CHGNet 0.3.0 (machine-learned potential) run on ordered Hf0.75Zr0.25Se2, 2D sheet, +1.5% biaxial strain in its plane finished: strain-induced change in total energy = 1.795 meV per atom, mean in-plane 2D stress (positive = tensile) = 0.406 N/m
CHGNet 0.3.0 (machine-learned potential) run on HfNbV2O8 (No. 10), +1.5% biaxial strain in the (001) plane finished: strain-induced change in total energy = 3.100 meV per atom, ⟨σ∥⟩ (tension positive) = 2.888 GPa
MACE-MPA-0 (machine-learned potential) run on orthorhombic tridymite (silicon dioxide) (No. 20), +1.5% biaxial strain in the (001) plane finished: strain-induced change in total energy = 1.452 meV per atom, ⟨σ∥⟩ (tension positive) = 0.967 GPa
SevenNet-l3i5 (machine-learned potential) run on double perovskite ScPb2SbO6, +4.5% biaxial strain in the (001) plane, other dimensions held finished: strain-induced change in total energy = 52.33 meV per atom, ⟨σ∥⟩ (tension positive) = 12.02 GPa
rev-vdW-DF2 run on Sn2OF2 (No. 12), -0.75% uniaxial strain along [001] finished: strain-induced change in total energy = 0.160 meV per atom, uniaxial tensile stress (negative in compression) = -0.244 GPa
optB88-vdW run on ordered Hf0.75Zr0.25O2 (No. 38), +0.8% uniaxial strain along [100] finished: strain-induced change in total energy = 0.514 meV per atom, uniaxial tensile stress (negative in compression) = 1.842 GPa
PET-OMAD-S (machine-learned potential) run on Ga3PO7 (No. 160), +1% biaxial strain in the (0001) plane finished: strain-induced change in total energy = 1.616 meV per atom, ⟨σ∥⟩ (tension positive) = 2.267 GPa
DFT-PBEsol run on ZrGeO4 (zirconium germanate) (No. 166), +3.6% shear strain between [1-100] and [0001] finished: strain-induced change in total energy = 1.534 meV per atom, τ_shear = 0.536 GPa
DFT-PBE run on ScNbN2O (No. 65), +1% uniaxial strain along [010] finished: strain-induced change in total energy = 0.766 meV per atom, uniaxial tensile stress (negative in compression) = 1.565 GPa
PET-OMat-S (machine-learned potential) run on K2MnCoF6 (No. 123), +0.8% uniaxial strain along [100] (remark: not the ground state) finished: strain-induced change in total energy = 0.267 meV per atom, uniaxial tensile stress (negative in compression) = 0.726 GPa
PET-MAD-S 1.6 (machine-learned potential) run on YInN2 (No. 123), -1% uniaxial strain along [110] finished: strain-induced change in total energy = 1.084 meV per atom, uniaxial tensile stress (negative in compression) = -2.601 GPa
DFT-PBEsol run on Ge2STe (Cm), -2.4% uniaxial strain along [100] finished: strain-induced change in total energy = 2.258 meV per atom, uniaxial tensile stress (negative in compression) = -1.301 GPa